Calculated properties

Formula & Space group & System & Method & Remark & Result \\
\hline
alpha-quartz SiO$_2$ & P3$_2$21, no. 154 & fluorine at an interstitial site neighboring silicon-site carbon (F$_{i}$–C$_{Si}$), net spin 1 μB at charge -2 and 0 μB at charge -3 & DFT-r2SCAN & it has rearranged away from the named sites; the pair isn't bound at some charges; an unsure charge correction; this method missed its lab check & trap level E$_t$ − E$_v$ (2-/3-) 6.15 eV; trap depth E$_c$ − E$_t$ (2-/3-) 0.45 eV \\
INT2 for Si–Sn bond cleavage in SiH$_2$(OH)-SnH$_3$ (SiGeSn cluster model) by aqueous HF$_2$⁻ & - & 3 further explicit waters, etchant at 1 mol/L, associative path; at this point: with the bond broken and a new group on the center & ωB97M-V/SMD//B3LYP-D4 & - & q$_{IAO}$(central Si) 1.43 e; IAO charge on the leaving Sn -0.13 e; new-bond Si–F Wiberg index 0.59 \\